Compound	Case	Method	Remark	Reactive adsorption energy relative to the gas-phase molecule (negative = exothermic) [eV]
GaEt3 adsorbed on bare Si(100), with buckled dimers (p(2×2))	coverage 0.85 per nm², reacted: split into GaC4H10 (on Si) and C2H5 (on Si), 1 Ga-C bond opened	RPBE-D3//r²SCAN+rVV10	the same calculation in r2SCAN+rVV10 missed its lab check; other products may be lower	-2.77
N2O on trimethylsilylated α-cristobalite SiO2(101) (2.4 OSiMe3 and 2.4 OH per nm²)	coverage 0.61 per nm², reacted: CH3N2O (with CH3 from the surface, on Si)	r²SCAN+rVV10	not checked against measurements; one of several forms of this termination; other products may be lower	-0.63